amorphous InGaZnO4 of low density (4.75 g/cm³), O atom (bonded to 3 In and 1 Zn at 2.07 to 2.45 Å), defect-free, quenched sample 8
functional: HSE06 on r²SCAN geometries
remark: such values missed their lab check; a learned potential made the glass
¹⁷O NMR quadrupolar coupling parameter C_Q: 2.73 MHz